Computed values

Q: What does HSE06@PBE give for HfSi5N8 in No. 6?
A: The computed smallest direct gap is 4.453 eV.

Task: estimate the HSE06@PBE result for In3GaTe2Se2 in P3m1.
Answer: computed smallest direct gap 0.796 eV